DFT results

1. wurtzite-type AlN with magnesium substituted on 8.33% and hafnium on 8.33% of the cation sites, (0001) growth plane, +3% biaxial strain, disorder represented by a single quasi-random Al40Mg4Hf4N48 supercell: DFT (r2SCAN) (remark: not checked against measurements) longitudinal acoustic velocity along c (open circuit) 8.53 km/s
2. wurtzite GaN alloyed with In at 8.33% of the cation sites, (0001) growth plane, +2% biaxial strain, disorder represented by a single quasi-random Ga44In4N48 supercell: DFT (r2SCAN) (remark: not checked against measurements) longitudinal acoustic velocity along c (open circuit) 7.60 km/s
3. wurtzite AlN with Sc on 41.7% of the cation sites, with the dopants confined to every second basal plane, stress-free, Al28Sc20N48 cell: hybrid DFT (HSE06) longitudinal acoustic velocity along c (open circuit) 8.68 km/s
4. wurtzite AlN alloyed with Lu at 33.3% of the cation sites, σ = 0, single SQS configuration, Al32Lu16N48: DFT-PBEsol longitudinal acoustic velocity along c (open circuit) 6.40 km/s
5. wurtzite GaN alloyed with In at 16.7% of the cation sites, (0001) growth plane, +1% biaxial strain, disorder represented by a single quasi-random Ga40In8N48 supercell: DFT-PBEsol (remark: not checked against measurements) longitudinal acoustic velocity along c (open circuit) 7.32 km/s
6. wurtzite-type GaN with zinc substituted on 12.5% and silicon on 12.5% of the cation sites, σ = 0, single SQS configuration, Ga36Zn6Si6N48: DFT-PBEsol (remark: not checked against measurements) longitudinal acoustic velocity along c (open circuit) 8.06 km/s
7. w-Al0.75Sc0.25N with 6.25% O on the anion sublattice and 2.08% compensating vacancies on the cation sublattice, (0001) growth plane, -1% biaxial strain, disorder represented by a single quasi-random Al35Sc12N45O3 supercell: r2SCAN+rVV10 (remark: not checked against measurements) longitudinal acoustic velocity along c (open circuit) 9.56 km/s
8. wurtzite Al0.75Sc0.25N alloyed with Ga at 16.7% of the cation sites, (0001) growth plane, -2% biaxial strain, disorder represented by a single quasi-random Al28Sc12Ga8N48 supercell: DFT (r2SCAN) (remark: not checked against measurements) longitudinal acoustic velocity along c (open circuit) 9.22 km/s
9. wurtzite Al0.67Sc0.33N with Hf on 12.5% of the cation sites and compensating vacancies on 4.17% of the cation sites, stress-free, one quasi-random Al24Sc16Hf6N48 cell: DFT-PBEsol longitudinal acoustic velocity along c (open circuit) 6.93 km/s
10. wurtzite GaN alloyed with Gd at 8.33% of the cation sites, (0001) growth plane, +3% biaxial strain, disorder represented by a single quasi-random Ga44Gd4N48 supercell: DFT (r2SCAN) (remark: not checked against measurements) longitudinal acoustic velocity along c (open circuit) 7.11 km/s
11. wurtzite-type GaN with zinc substituted on 12.5% and zirconium on 12.5% of the cation sites, σ = 0, single SQS configuration, Ga36Zn6Zr6N48: DFT (r2SCAN) (remark: not checked against measurements) longitudinal acoustic velocity along c (open circuit) 7.11 km/s
12. wurtzite AlN alloyed with Gd at 8.33% of the cation sites, (0001) growth plane, +2% biaxial strain, disorder represented by a single quasi-random Al44Gd4N48 supercell: DFT (r2SCAN) (remark: not checked against measurements) longitudinal acoustic velocity along c (open circuit) 9.30 km/s
13. wurtzite AlN alloyed with Y at 16.7% of the cation sites, (0001) growth plane, +1% biaxial strain, disorder represented by a single quasi-random Al40Y8N48 supercell: DFT-PBEsol (remark: not checked against measurements) longitudinal acoustic velocity along c (open circuit) 8.86 km/s
14. wurtzite-type Al0.67Sc0.33N with calcium substituted on 2.08% and silicon on 2.08% of the cation sites, σ = 0, single SQS configuration, Al30Sc16SiCaN48: DFT (LDA) longitudinal acoustic velocity along c (open circuit) 8.53 km/s
15. wurtzite-type AlN with magnesium substituted on 8.33% and silicon on 8.33% of the cation sites, (0001) growth plane, +2% biaxial strain, disorder represented by a single quasi-random Al40Mg4Si4N48 supercell: DFT (LDA) (remark: not checked against measurements) longitudinal acoustic velocity along c (open circuit) 10.23 km/s
16. wurtzite-type AlN with magnesium substituted on 6.25% and molybdenum on 2.08% of the cation sites, σ = 0, single SQS configuration, Al44Mg3MoN48: DFT (r2SCAN) longitudinal acoustic velocity along c (open circuit) 10.51 km/s
17. wurtzite AlN with Y on 8.33% of the cation sites, (0001) film at -3% biaxial strain, one quasi-random Al44Y4N48 cell: DFT-PBEsol (remark: not checked against measurements) longitudinal acoustic velocity along c (open circuit) 10.32 km/s
18. wurtzite-type GaN with lithium substituted on 8.33% and hafnium on 16.7% of the cation sites, σ = 0, single SQS configuration, Ga36Hf8Li4N48: DFT-PBEsol (remark: not checked against measurements) longitudinal acoustic velocity along c (open circuit) 6.25 km/s
19. wurtzite-type GaN with strontium substituted on 16.7% and germanium on 16.7% of the cation sites, σ = 0, single SQS configuration, Ga32Sr8Ge8N48: DFT-PBEsol (remark: not checked against measurements; linear only in small strains) longitudinal acoustic velocity along c (open circuit) 6.27 km/s
20. wurtzite AlN alloyed with Lu at 16.7% of the cation sites, σ = 0, single SQS configuration, Al40Lu8N48: DFT-PBEsol longitudinal acoustic velocity along c (open circuit) 7.92 km/s
21. wurtzite-type AlN with strontium substituted on 4.17% and germanium on 4.17% of the cation sites, σ = 0, single SQS configuration, Al44Sr2Ge2N48: hybrid DFT (HSE06) longitudinal acoustic velocity along c (open circuit) 10.39 km/s
22. wurtzite AlN alloyed with B at 16.7% of the cation sites, (0001) growth plane, -2% biaxial strain, disorder represented by a single quasi-random Al40B8N48 supercell: DFT (LDA) (remark: not checked against measurements; linear only in small strains) longitudinal acoustic velocity along c (open circuit) 11.33 km/s
23. wurtzite AlN with Zn on 4.17% of the cation sites and O on 4.17% of the anion sites, stress-free, one quasi-random Al46Zn2N46O2 cell: DFT (LDA) longitudinal acoustic velocity along c (open circuit) 10.70 km/s
24. wurtzite AlN alloyed with Gd at 16.7% of the cation sites, (0001) growth plane, -3% biaxial strain, disorder represented by a single quasi-random Al40Gd8N48 supercell: DFT (LDA) (remark: not checked against measurements) longitudinal acoustic velocity along c (open circuit) 8.68 km/s